Computed values

Within PET-OMat-S (machine-learned potential), monoclinic intermetallic TiW<sub>2</sub>Ta<sub>2</sub> (Cm) (-3.6% uniaxial deformation along [001]) is found to have a strain energy per atom of 10.75 meV atom⁻¹ and a uniaxial stress (tension positive) of -5.976 GPa.